DFT results

orthorhombic copper germanium selenide [#44]
functional: r2SCAN
formation energy: -0.3 eV/atom
measured: formation enthalpy -174.5 kJ/mol, or -0.3014 eV/atom (298 K, EMF)

PSr2 [#166]
functional: r2SCAN
formation energy: -1.0 eV/atom

Ac3Bi2Te [Immm]
functional: r2SCAN+rVV10
formation energy: -1.5 eV/atom

Cs3SnTe3 [#15]
functional: r2SCAN+rVV10
formation energy: -1.1 eV/atom